First-principles data

crystal; method; remark; hopping diffusion barrier in the easiest direction [eV]
single Na adatom on the Zn(0001) surface; r2SCAN+rVV10; "this method missed its lab check on barriers; a barrier under about 0.01 eV isn't resolved"; 0.003